DFT results

Mn2BaPAs(100) (I4mm), 7.6 Å slab
functional: optB88-vdW
average DOS within approximately ±0.2 eV of the Fermi level: 0.774 states/eV per atom
DOS spin polarization near E_F: -41.62 %
maximum local spin moment: 2.787 Bohr magnetons